First-principles data

When tetragonal Ta₄GeSi [I422] is calculated with PBEsol, the C33 is 321.5 GPa, the C44 is 129.1 GPa, the direction-averaged Drude plasma frequency is 3.397 eV, the ab-plane unscreened plasma frequency is 3.155 eV, the Drude plasma energy ħω_p along the c axis is 3.836 eV and the product of resistivity and electron mean free path, averaged over directions is 17.08 10⁻¹⁶ Ω m².
When tetragonal BeLi₂SiTe₄ [I4̄] is calculated with PET-OMat-S (machine-learned potential), the arithmetic mean of the Voigt and Reuss shear moduli is 14.96 GPa, the Hill-averaged Young's modulus is 38.56 GPa, the C11 is 45.53 GPa, the C12 is 18.16 GPa, the C13 is 26.17 GPa and the C33 is 42.41 GPa.
When TaWPt6 [P-6m2] is calculated with LDA, the N(E) within ~0.2 eV of E_F is 0.426 states/eV per atom.
We ran HSE06 on tetragonal Au₄Li [I4/mmm] (on the lattice of Au4Cu) and found that its computed electronic band gap is 0.00 eV.
When monoclinic Si₃C [C2/m] is calculated with r2SCAN, the softest optical mode frequency at q = 0 (negative if unstable) is 51.62 cm⁻¹.
When monoclinic RbNaNb₂O₆ [Pm] (on the lattice of KNaNb2O6) is calculated with r2SCAN (remark: without LO-TO splitting), the ω_max(Γ) is 867 cm⁻¹.
When trigonal Hf₂SnSe₆ [P3̄m1] (+1% biaxial strain in the (0001) plane) is calculated with r2SCAN+D3(BJ), the softest optical mode frequency at q = 0 (negative if unstable) is 17.06 cm⁻¹.
When tetragonal Ni₂CuTi [I4/mmm] is calculated with rev-vdW-DF2, the formation energy per atom is -0.37 eV atom⁻¹.
When 3C-SiC [F-43m] (+2.25% shear strain between [110] and [001]) is calculated with HSE06, the computed electronic band gap is 2.13 eV. Experimentally, unstrained SiC (β, sphalerite, F-43m) has a band gap of 2.3 eV (298 K).
When orthorhombic GdPd₂In [Immm] is calculated with rev-vdW-DF2+U+SOC, the N(E) within ~0.4 eV of E_F is 0.569 states/eV per atom, the largest atomic spin magnetic moment is 6.884 μB and the magnitude of the largest atomic orbital magnetic moment is 0.003 μB.
When ZrRu2Sn [Fm-3m] is calculated with LDA, the softest optical mode frequency at q = 0 (negative if unstable) is 191.0 cm⁻¹.
We ran SevenNet-0 (machine-learned potential) on Ba3Hf2TiO9 [P-3m1] and found that its incompressibility is 160 GPa.